Computed values

r2SCAN+rVV10 gives the PH3/α-Al2O3(0001) adsorption system, fluorinated surface with 15.3 bridging fluorine atoms/nm² (molecular adsorption, coverage 0.73 nm⁻²) a shortest adsorbate-surface P(ads)···F(surf) contact (non-bonded) of 3.08 Å and a largest-magnitude change in P-H bond length on adsorption (signed) of 0.000 Å.